Computed values

Ir3Ga2Al (space group P4/mmm, no. 123) | LDA | volume: 13.5 Å³ per atom
YLuTa2O8 (space group C2, no. 5) | r²SCAN | volume: 12.0 Å³ per atom